[r²SCAN] ordered VSe0.9375S0.0625 (Fmm2, #42): largest atomic moment = 2.38 μB, magnetisation = 0.00 T, lead of parallel spins over the best other order = -241 meV per magnetic atom
[r²SCAN] In3Tm5 (P63/mcm, #193): volume = 27.6 Å³/atom
[r2SCAN+rVV10] Ca2HgZn2Se5 (I-4m2): volume = 28.2 Å³/atom
[r²SCAN] TaSc3N4 (Pm-3m, #221): net magnetic moment = 0.00 μB/atom